Computed values

[r²SCAN] NbHf [P4/nmm]: unscreened plasma energy of free electrons = 5.80 eV, least unscreened plasma energy over polarisations = 4.31 eV, lowest plasmon = 8.58 eV, plasmonic quality −ε1/ε2 at 633 nm = 0.46, sunlight absorbed by an opaque piece = 35 %, daylight through a 10 nm film = 29 %
[r²SCAN] Ir2Ga [Cmc21]: unscreened plasma energy of free electrons = 4.17 eV, least unscreened plasma energy over polarisations = 3.25 eV, lowest plasmon = 14.83 eV, sunlight absorbed by an opaque piece = 39 %, daylight through a 10 nm film = 15 %, width of hyperbolic range = 0.00 eV
[r²SCAN] Pt3RhSc4 [P4/mmm]: unscreened plasma energy of free electrons = 6.76 eV, lowest plasmon = 12.00 eV, plasmonic quality −ε1/ε2 at 633 nm = 1.0, sunlight absorbed by an opaque piece = 35 %, daylight through a 10 nm film = 57 %, width of hyperbolic range = 0.00 eV
[r²SCAN] TaNiPtCu [I-4m2]: unscreened plasma energy of free electrons = 2.37 eV, least unscreened plasma energy over polarisations = 1.55 eV, lowest plasmon = 14.94 eV, sunlight absorbed by an opaque piece = 46 %, daylight through a 10 nm film = 16 %, width of hyperbolic range = 0.00 eV